Computed values

According to LAK ΔSCF on r2SCAN geometries, a Pt atom (bonded to 1 O at 2.00 Å and 9 Pt at 2.61 to 2.99 Å; bonded to the added O; 2.3 Å into the electrode from the electrode's outer plane) at interstitial O (2.9 Å into the electrode from the electrode's outer plane) in a stack of Pt(111)/a-HfO2/Pt(111) (remark: atoms' shifts narrowly missed their lab check; one small model of the interface; the stack has a lower, rebuilt form; includes a wider rearrangement of the stack) has a Pt 4f XPS peak shift on the binding-energy scale, measured from the mean position inside the defect-free electrode of 0.54 eV.